We ran a model fitted to full electron-phonon transport (PBEsol, on bands fitted to HSE06's) on CaIn₂P₂ (space group No. 194) and found that its maximum p-type power factor (direction-averaged, from a model fitted to full matrix elements) is 8.1 μW/(cm K²) and its n-type PF_max (averaged over directions, model fitted to full electron-phonon matrix elements) is 17 μW/(cm K²).
We ran a model fitted to full electron-phonon transport (PBEsol, on bands fitted to HSE06's) on Cs₃ErS₃ (space group No. 12) and found that its maximum p-type power factor (direction-averaged, from a model fitted to full matrix elements) is 1.0 μW/(cm K²).
We ran a model fitted to full electron-phonon transport (PBEsol, on bands fitted to HSE06's, with spin-orbit coupling) on c-boron phosphide and found that its maximum p-type power factor (direction-averaged, from a model fitted to full matrix elements) is 120 μW/(cm K²).
When Al₅As₃Se₃ (space group No. 25) is calculated with a model fitted to full electron-phonon transport (PBEsol, on bands fitted to HSE06's, with spin-orbit coupling), the maximum p-type power factor (direction-averaged, from a model fitted to full matrix elements) is 2.5 μW/(cm K²).
We ran a model fitted to full electron-phonon transport (PBEsol, on bands fitted to HSE06's, with spin-orbit coupling) on Be₂Si₂Sb₃P (space group No. 5) and found that its maximum p-type power factor (direction-averaged, from a model fitted to full matrix elements) is 29 μW/(cm K²) and its n-type PF_max (averaged over directions, model fitted to full electron-phonon matrix elements) is 21 μW/(cm K²).
We ran a model fitted to full electron-phonon transport (PBEsol, on bands fitted to HSE06's, with spin-orbit coupling) on Zn₃BeTe₄ (space group No. 215) and found that its maximum p-type power factor (direction-averaged, from a model fitted to full matrix elements) is 13 μW/(cm K²).
We ran a model fitted to full electron-phonon transport (PBEsol, on bands fitted to HSE06's) on ZnAl₂GeN₄ (space group No. 121) and found that its maximum p-type power factor (direction-averaged, from a model fitted to full matrix elements) is 30 μW/(cm K²) and its n-type PF_max (averaged over directions, model fitted to full electron-phonon matrix elements) is 17 μW/(cm K²).
We ran a model fitted to full electron-phonon transport (PBEsol, on bands fitted to HSE06's, with spin-orbit coupling) on Rb₃Ag₃As₂ (space group No. 166) and found that its maximum p-type power factor (direction-averaged, from a model fitted to full matrix elements) is 7.2 μW/(cm K²).
When RhSbSe (space group No. 198) is calculated with a model fitted to full electron-phonon transport (PBEsol, on bands fitted to HSE06's, with spin-orbit coupling) (remark: not converged), the maximum p-type power factor (direction-averaged, from a model fitted to full matrix elements) is 52 μW/(cm K²).
When ordered Sr₀.₇₅Ca₀.₂₅S (space group No. 65) is calculated with a model fitted to full electron-phonon transport (PBEsol, on bands fitted to HSE06's, with spin-orbit coupling), the maximum p-type power factor (direction-averaged, from a model fitted to full matrix elements) is 3.9 μW/(cm K²).
When CuAl₃P₂Te₂ (space group No. 115) is calculated with a model fitted to full electron-phonon transport (PBEsol, on bands fitted to HSE06's, with spin-orbit coupling) (remark: not converged), the maximum p-type power factor (direction-averaged, from a model fitted to full matrix elements) is 11 μW/(cm K²).
When Be₂Sn₂As₃P (space group No. 5) is calculated with a model fitted to full electron-phonon transport (PBEsol, on bands fitted to HSE06's, with spin-orbit coupling) (remark: not converged), the maximum p-type power factor (direction-averaged, from a model fitted to full matrix elements) is 19 μW/(cm K²).
When In3AlP4 (space group I-42m) (carriers: holes) is calculated with a model fitted to full electron-phonon transport (PBEsol, on bands fitted to HSE06's, with spin-orbit coupling), the maximum p-type power factor (direction-averaged, from a model fitted to full matrix elements) is 20 μW/(cm K²).
We ran a model fitted to full electron-phonon transport (PBEsol, on bands fitted to HSE06's, with spin-orbit coupling) on barium zincate (BaZnO₂) (space group No. 152) and found that its maximum p-type power factor (direction-averaged, from a model fitted to full matrix elements) is 2.9 μW/(cm K²).
We ran a model fitted to full electron-phonon transport (PBEsol, on bands fitted to HSE06's, with spin-orbit coupling) on Rb₃Au₃As₂ (space group No. 166) and found that its maximum p-type power factor (direction-averaged, from a model fitted to full matrix elements) is 4.7 μW/(cm K²).
We ran a model fitted to full electron-phonon transport (PBEsol, on bands fitted to HSE06's, with spin-orbit coupling) on beryllium telluride (BeTe) (space group No. 216) and found that its maximum p-type power factor (direction-averaged, from a model fitted to full matrix elements) is 27 μW/(cm K²).